DFT results

polar orthorhombic (Pca21) Hf0.5Zr0.5O2 with S on 3.12% of the anion sites, no applied stress, one SQS realization with cell contents Hf₁₆Zr₁₆O₆₂S₂ / r2SCAN+rVV10 / effective coordination number around S: 3.4 / average bond length of S: 2.479 Å